TiCrB4 (space group P6/mmm) was studied in PBEsol, where its mean atomic volume equals 7.8 Å3/atom.
Within PBEsol, Au2CuAs (space group P4/mmm) is found to have a softest optical mode frequency at q = 0 (negative if unstable) of -47.16 1/cm.
Ta2Ni (space group I4/mmm) (fixed Ta2Pt cell) was studied in vdW-DF-C09, where its DOS near EF (about ±0.2 eV) equals 1.040 states/eV per atom and its average Fermi velocity equals 3.656 10⁵ m/s.
PbSi7C3Ge5 (space group R3m) (at 8 GPa) was studied in r²SCAN, where its DOS near EF (about ±0.4 eV) equals 0.101 states/eV per atom.